Calculated properties

| formula | space group | system | functional | remark | result |
|---|---|---|---|---|---|
| Cr3TaCN3 | P3m1, trigonal | B atom occupying a C lattice site, 1 in 4 | DFT-r2SCAN | - | D(E) averaged from about 0.4 eV below to about 0.4 eV above EF 0.485 states/eV per atom |
| MoMn2Si | Fm-3m, cubic | - | DFT-PBE | doubtful | D(E) averaged from about 0.4 eV below to about 0.4 eV above EF 0.484 states/eV per atom |
| Ge5C3 | Pmm2, orthorhombic | - | DFT-r2SCAN | - | D(E) averaged from about 0.4 eV below to about 0.4 eV above EF 0.099 states/eV per atom |
| BaMn2P2 | I4/mmm, tetragonal | As atom occupying a P lattice site, 1 in 10 | DFT-PBEsol | - | D(E) averaged from about 0.4 eV below to about 0.4 eV above EF 0.713 states/eV per atom; degree of spin polarisation around EF -33.61 %; total spin moment ms of the cell 13.8 μ_B; largest local magnetic moment (spin contribution) 1.404 μ_B |
| Hf3WAl2C2 | P3m1 | Si substituting for C (next to 3 Hf and 3 W), 25% Si | revPBE | - | D(E) averaged from about 0.4 eV below to about 0.4 eV above EF 0.408 states/eV per atom |
| LaMn2Ir2As12 | C2/m | - | DFT-r2SCAN | - | D(E) averaged from about 0.4 eV below to about 0.4 eV above EF 0.231 states/eV per atom; degree of spin polarisation around EF -88.07 %; largest local magnetic moment (spin contribution) 1.098 μ_B |
| TaWMoN3 | P3m1, trigonal | neutral N-site vacancy (next to 3 Ta and 3 W), 24-atom cell | DFT-PBEsol | - | D(E) averaged from about 0.4 eV below to about 0.4 eV above EF 0.420 states/eV per atom |
| ScGaAl2As4 | I4/mmm, tetragonal | C atom occupying an As lattice site (next to 2 Al, 2 Ga and 2 Sc), 1 in 16 | DFT (LDA) | - | D(E) averaged from about 0.4 eV below to about 0.4 eV above EF 0.360 states/eV per atom |
| Rh5PtB6 | R32, rhombohedral | neutral Rh-site vacancy (site 2 of 2), 24-atom cell | DFT-PBEsol | - | D(E) averaged from about 0.4 eV below to about 0.4 eV above EF 0.291 states/eV per atom |
| body-centered cubic gold | - | - | DFT-PBE | - | D(E) averaged from about 0.4 eV below to about 0.4 eV above EF 0.286 states/eV per atom |
| ReSnS2Te2 | Imm2, orthorhombic | As atom occupying a Te lattice site (3-fold site), 8.33% As | DFT-PBE | - | D(E) averaged from about 0.4 eV below to about 0.4 eV above EF 0.363 states/eV per atom |
| Ti5CN4 | R-3m | - | DFT-PBE | - | D(E) averaged from about 0.4 eV below to about 0.4 eV above EF 0.377 states/eV per atom |